Simulation summary

Formula & Case & Functional & Wiberg bond order of the Cr–O bond to the ligand's carbonyl group & Cr–OH Wiberg bond index & Minimum Cr–water Wiberg bond order & Highest Wiberg bond index (WBI) between Cr and a coordinated water molecule \\
\hline
aqueous species Cr(C5H7O2)(OH)(H2O)3⁺ & octahedral, quartet, ligand bound by 2 carbonyl O; ligand, in any protonation state: acetylacetonate & ωB97M-V/SMD//B3LYP-D4 with no outer waters & 0.45 & 0.66 & 0.23 & 0.27 \\